compound  space group  system  functional  density of states within about 0.4 eV of the Fermi energy [states/eV per atom]
C15 CaIr₂  Fd3̄m  Ni_Ir, 1 in 16  DFT (PBEsol)  0.856